Q: What does r²SCAN give for NiPd2 (R-3m)?
A: The E_form is -0.01 eV atom⁻¹.

Q: What does r²SCAN give for BaCu6O8 (Fm-3m)?
A: The E_form is -0.80 eV atom⁻¹.

Q: What does r²SCAN give for BeNi8Si4Th (Cc)?
A: The E_form is -0.57 eV atom⁻¹.

Q: What does GGA-PBE give for millerite (nickel(II) sulfide)?
A: The E_form is -0.37 eV atom⁻¹.
In the lab, it shows a formation enthalpy of -82 kJ/mol (millerite, 298.15 K).

Task: estimate the r²SCAN+rVV10 result for GaF3·2H2O (C2/m).
Answer: E_form -1.83 eV atom⁻¹

Task: estimate the r²SCAN result for AsO3Y (Pnma).
Answer: E_form -2.59 eV atom⁻¹

Q: What does r²SCAN+rVV10 give for Cl4CrLi2 (C2/m)?
A: The E_form is -1.83 eV atom⁻¹.

Task: estimate the r²SCAN+U result for brownmillerite Fe2O5Sr2 (Ima2).
Answer: E_form -2.42 eV atom⁻¹
As measured, it has a formation enthalpy of -509.6 kcal/mol (298 K).

Task: estimate the r²SCAN+U result for Ba3Fe4MoO12 (C2).
Answer: E_form -2.29 eV atom⁻¹

Q: What does GGA-PBE give for CFeGd2La (Pnma)?
A: The E_form is 0.07 eV atom⁻¹.

Task: estimate the r²SCAN result for C3N2Ti3W2 (I4/mmm).
Answer: E_form -0.90 eV atom⁻¹

Q: What does r²SCAN give for cesium metaborate (R-3c)?
A: The E_form is -2.43 eV atom⁻¹.
In the lab, it shows a formation enthalpy of -976.8 kJ/mol (298.15 K, solution calorimetry).

Task: estimate the r²SCAN result for Cl3HgTl (Pnma).
Answer: E_form -0.98 eV atom⁻¹

Q: What does r²SCAN give for CsCuSe3Ti (Cmcm)?
A: The E_form is -1.14 eV atom⁻¹.

Task: estimate the r²SCAN result for B4Ru2Tc2Th (P42) (NM calculation).
Answer: E_form -0.49 eV atom⁻¹

Q: What does GGA-PBEsol give for CuDyRb2Se3 (R-3m)?
A: The E_form is -1.27 eV atom⁻¹.